Computed values

Q: What does one-shot HSE06 on r2SCAN+rVV10 orbitals and geometries give for a free-standing (011) film of 8 cation layers cut from monoclinic (P21/c) Hf0.5Zr0.5O2 (Hf and Zr in alternate planes, with 1 NH3 taken up on each face per 38 Å² cell) (remark: not checked against measurements; sensitive to the arrangement of H; the k-mesh can miss a band edge)?
A: The electron affinity (from the bulk band edge, face with the higher vacuum level) is 1.44 eV and the electron affinity (from the bulk band edge, face with the lower vacuum level) is 1.41 eV.

Task: estimate the HSE06 on r2SCAN+rVV10 geometries result for a free-standing (101) film of 8 cation layers cut from polar orthorhombic (Pca21) ZrO2 (polar axis c, with 1 × (O replaced by NH) on each face per 37 Å² cell) (remark: not checked against measurements; it may have no barrier to the lower form; sensitive to the arrangement of H; only metastable; the k-mesh can miss a band edge).
Answer: electron affinity (from the bulk band edge, polarization's negative face) 2.21 eV

Task: estimate the r2SCAN+rVV10 result for an unsupported (111) thin film of fluorite-structured CeO₂ (Fm-3m) with 5 cation layers (O → 2 F substitution, 3 per 51 Å² on each side) (remark: not checked against measurements; the k-mesh can miss a band edge).
Answer: electron affinity (from the bulk band edge, mean of both faces) 5.54 eV

Q: What does one-shot HSE06 on r2SCAN+rVV10 orbitals and geometries give for a free-standing slab model of the anatase (I41/amd) TiO₂ (110) surface containing 12 cation layers (HF coverage of 1 per 25 Å² on each side) (remark: not checked against measurements; sensitive to the arrangement of H; one-shot gaps come out too wide in this compound; the k-mesh can miss a band edge)?
A: The electron affinity (from the bulk band edge, mean of both faces) is 5.86 eV.